Simulation summary

Fe5Al8 (space group I-43m), Bi substituting for Fe (13-fold site), 1 in 10 | MS-B86bl | density of states within about 0.4 eV of the Fermi energy 0.491 states/eV per atom | electron spin polarization in an energy window around EF -26.35 % | net spin magnetic moment per cell 14.94 Bohr magnetons | maximum spin magnetic moment on a single atom 2.163 Bohr magnetons
Pd5Sn (space group R32), neutral Sn-on-Pd antisite (next to 10 Pd and 2 Sn), 24-atom cell | GGA-PBEsol | density of states within about 0.4 eV of the Fermi energy 0.599 states/eV per atom
Bi3La8SeTe4 (space group No. 166), S-for-Te substitution (site 2 of 2), 1/8 substitution | LDA | density of states within about 0.4 eV of the Fermi energy 0.476 states/eV per atom
Mo2Pt2TaTi3 (space group No. 107) | r²SCAN+SOC | density of states within about 0.4 eV of the Fermi energy 0.630 states/eV per atom
YNiO3 (space group Pnma), Cr substituting for Y, 1 in 8 | r²SCAN (remark: doubtful: the cells may differ in a second way, such as a distortion that only some of them made, so their differences needn't come from the stated change) | density of states within about 0.4 eV of the Fermi energy 0.132 states/eV per atom | electron spin polarization in an energy window around EF 97.90 %
C5Si2TiW2 (space group No. 156) | optB88-vdW | density of states within about 0.4 eV of the Fermi energy 0.441 states/eV per atom
C4SiTi2W (space group No. 6), neutral W-site vacancy (site 2 of 2), 32-atom supercell | r²SCAN | density of states within about 0.4 eV of the Fermi energy 0.270 states/eV per atom
MnSc2FeO6 (space group R-3) | LAK (remark: not the ground state) | density of states within about 0.4 eV of the Fermi energy 0.388 states/eV per atom | electron spin polarization in an energy window around EF -69.38 % | maximum spin magnetic moment on a single atom 3.817 Bohr magnetons
IrO6W (space group No. 225), Nb-for-W substitution, 1/4 substitution | LDA | density of states within about 0.4 eV of the Fermi energy 0.492 states/eV per atom
AlB8Ta3 (space group No. 191), Cl-for-B substitution (site 1 of 2), 12.5% Cl doping | rSCAN (remark: doubtful: the average over energy may be far from the value at the Fermi level itself, and can even change the other way) | density of states within about 0.4 eV of the Fermi energy 0.249 states/eV per atom
BiSbSc2 (space group No. 57), Ge-for-Bi substitution, 1/8 substitution | GGA-PBEsol | density of states within about 0.4 eV of the Fermi energy 0.289 states/eV per atom
In3Rh2Ti3 (space group No. 189), neutral Ti-on-In antisite, 24-atom supercell | HSE | density of states within about 0.4 eV of the Fermi energy 0.492 states/eV per atom
Al2Cu3Ti (space group No. 194), Zn-for-Al substitution, 1/12 substitution | HSEsol | density of states within about 0.4 eV of the Fermi energy 0.373 states/eV per atom
AuCo2V2 (space group No. 127), neutral Co-on-Au antisite, 30-atom supercell | r²SCAN (remark: doubtful: the cells may be in different spin or electronic states, so their differences needn't come from the stated change) | density of states within about 0.4 eV of the Fermi energy 0.811 states/eV per atom | electron spin polarization in an energy window around EF -0.39 % | net spin magnetic moment per cell 0.857 Bohr magnetons | maximum spin magnetic moment on a single atom 1.765 Bohr magnetons
CNNbW (space group No. 8), neutral N-site vacancy (next to 1 Nb and 5 W), 24-atom supercell | GGA-PBEsol | density of states within about 0.4 eV of the Fermi energy 0.339 states/eV per atom
NbW3S8 (space group Pm), Cl substituting for S (site 7 of 8), 1 in 32 | r²SCAN | density of states within about 0.4 eV of the Fermi energy 0.216 states/eV per atom
CaGa6Pt (space group No. 123), Pd-for-Pt substitution, 1/4 substitution | OFR2 | density of states within about 0.4 eV of the Fermi energy 0.288 states/eV per atom
Mn3Ta (space group No. 156) | r²SCAN (remark: not the ground state) | density of states within about 0.4 eV of the Fermi energy 0.879 states/eV per atom | electron spin polarization in an energy window around EF 33.08 % | maximum spin magnetic moment on a single atom 3.437 Bohr magnetons
AlAu (space group No. 187) | r²SCAN+SOC | density of states within about 0.4 eV of the Fermi energy 0.265 states/eV per atom
La4SbAs2Te (space group P2/m), Br substituting for Te, 1 in 4 | HSE | density of states within about 0.4 eV of the Fermi energy 0.283 states/eV per atom
211 MAX phase vanadium aluminium carbide | r²SCAN+SOC | density of states within about 0.4 eV of the Fermi energy 0.522 states/eV per atom
L21 Fe2MnSi | GGA-PBEsol | density of states within about 0.4 eV of the Fermi energy 0.816 states/eV per atom | electron spin polarization in an energy window around EF 84.54 % | maximum spin magnetic moment on a single atom 2.342 Bohr magnetons
YbCoNiSi2 (space group F222) | r²SCAN (remark: doubtful) | density of states within about 0.4 eV of the Fermi energy 0.459 states/eV per atom | mixing energy relative to YbNi2Si2 and YbCo2Si2 in the I4/mmm structure 4.810 meV per atom
O7WY3 (space group No. 20) | BEEF-vdW | density of states within about 0.4 eV of the Fermi energy 0.261 states/eV per atom